Simulation summary

compound  symmetry  functional  mean atomic volume [Å3/atom]
monoclinic Cu<sub>2</sub>Y<sub>2</sub>Mg<sub>2</sub>As<sub>3</sub>P  #8  r²SCAN  20.1